K3GeSe3 (C2/m), -3.6% biaxial strain in the (010) plane by GGA-PBEsol → lowest Γ-point phonon frequency excluding acoustic modes (imaginary reported as negative) 48.44 1/cm, average electronic part of the relative permittivity 4.690, direction-averaged n(0) 2.166
antiperovskite Sr3SnO (Pm-3m) by LDA → lowest Γ-point phonon frequency excluding acoustic modes (imaginary reported as negative) 84.99 1/cm
InSBr (Pmn21) by MACE-MPA-0+D3(BJ) (machine-learned potential) → lowest Γ-point phonon frequency excluding acoustic modes (imaginary reported as negative) 39.98 1/cm
SrAu2Ga (R-3m) by GGA-PBEsol → lowest Γ-point phonon frequency excluding acoustic modes (imaginary reported as negative) 60.48 1/cm, basal-plane resistivity due to electron-phonon scattering at 300 K 14.05 μΩ·cm, 300 K lattice-scattering resistivity along c 83.09 μΩ·cm, e-ph coupling constant 0.705, electronic mean free path ℓ at 300 K 6.250 nm
YSc3O8 (Cm) by r²SCAN → lowest Γ-point phonon frequency excluding acoustic modes (imaginary reported as negative) 151.8 1/cm, average electronic part of the relative permittivity 4.330, direction-averaged n(0) 2.081
Al2At3 (I41/amd), on the lattice of Tl2At3 by LDA → lowest Γ-point phonon frequency excluding acoustic modes (imaginary reported as negative) -66.73 1/cm
super-Cmcm InSb, +1.2% uniaxial strain along [001] by r²SCAN → lowest Γ-point phonon frequency excluding acoustic modes (imaginary reported as negative) 16.68 1/cm
PtPdAgMg (Pmmm) by GGA-PBEsol → lowest Γ-point phonon frequency excluding acoustic modes (imaginary reported as negative) 109.5 1/cm, e-ph coupling constant 0.173, electronic mean free path ℓ at 300 K 23.81 nm
KHS (P21/m), +1.2% biaxial strain in the (001) plane by r²SCAN → lowest Γ-point phonon frequency excluding acoustic modes (imaginary reported as negative) 54.83 1/cm, average electronic part of the relative permittivity 2.682, direction-averaged n(0) 1.638
Pt4AlGa3Ge4 (P-43m) by MACE-MPA-0 (machine-learned potential) → lowest Γ-point phonon frequency excluding acoustic modes (imaginary reported as negative) 66.71 1/cm
fluorite-type CoSi2, +6.75% shear strain between [110] and [001] by LDA → lowest Γ-point phonon frequency excluding acoustic modes (imaginary reported as negative) 326.7 1/cm
In2Al2P3As (R3m) by r²SCAN → lowest Γ-point phonon frequency excluding acoustic modes (imaginary reported as negative) 44.53 1/cm, average electronic part of the relative permittivity 8.708, direction-averaged n(0) 2.951